First-principles data

According to rev-vdW-DF2, ZrSSe (P21/m, #11) has an enthalpy of formation of -1.55 eV per atom. According to DFT-LDA, silver calcium antimonide (Ag4CaSb2) (R-3m, #166) has an enthalpy of formation of -0.29 eV per atom. At the r²SCAN+rVV10 level, zinc manganese fluoride (ZnMnF6) (R-3, #148) shows an enthalpy of formation of -2.70 eV per atom. According to AM05, lanthanum palladium phosphide (LaPdP) (F-43m, #216) has an enthalpy of formation of -0.98 eV per atom. At the GGA-PBEsol level, yttrium nickel nitride (Y2NiN2) (I4/mmm, #139) shows an enthalpy of formation of -1.43 eV per atom. According to MACE-MPA-0 (machine-learned potential), hafnium indium nitride (Hf2InN) (R-3m, #166) has an enthalpy of formation of -1.03 eV per atom. At the r2SCAN meta-GGA level, Ta2Ti4C3N3 (P3m1, #156) shows an enthalpy of formation of -1.22 eV per atom. According to MS-PBEl, strontium copper bismuth fluoride (SrCuBiF) (P4/nmm, #129) has an enthalpy of formation of -1.56 eV per atom. According to r²SCAN+rVV10, indium gallium aluminum antimonide (InGa2AlSb4) (R3m, #160) has an enthalpy of formation of -0.20 eV per atom. According to HSE06 hybrid DFT, ZrIrIn5 (P4/mmm) (remark: doubtful: it includes the strain energy of another functional's geometry) has an enthalpy of formation of -0.32 eV per atom. According to PET-OMat-S+D3(BJ) (machine-learned potential), PtSe2Cl6 (P-1) has an enthalpy of formation of -0.59 eV per atom. At the r2SCAN meta-GGA level, the Ta-Ir-Ni compound TaIrNi (P63/mmc, #194) shows an enthalpy of formation of -0.51 eV per atom.